Computed values

Q: What does r²SCAN give for LaZn$_{4}$ intermetallic [Cmcm]?
A: The high-energy cut-off of the phonon spectrum is 27 meV.

Task: estimate the PBEsol+SOC result for ThRh$_{2}$B$_{2}$C [I4/mmm].
Answer: high-energy cut-off of the phonon spectrum 160 meV

Q: What does r²SCAN give for L21 Cu$_{2}$TiIn?
A: The high-energy cut-off of the phonon spectrum is 31 meV.

Task: estimate the PBEsol+SOC result for Li$_{3}$Hg intermetallic [Fm$\bar{3}$m].
Answer: high-energy cut-off of the phonon spectrum 48 meV